Simulation summary

formula; space group; system; functional; result
MgCd3SeTe3; R3m; -; PET-MAD-S 1.6+D3(BJ) (machine-learned potential); enthalpy of formation -0.74 eV per atom
LiLuCl4; I41/a; -1.2% biaxial strain in the (100) plane; DFT-PBEsol; electron band mass 2.14 m_e
CuGe2SSe2; P3m1, #156; -; PET-MAD-S 1.6 (machine-learned potential); enthalpy of formation -0.15 eV per atom
Nb4CoPt3Al4; Pm, #6; -; DFT-r2SCAN; enthalpy of formation -0.63 eV per atom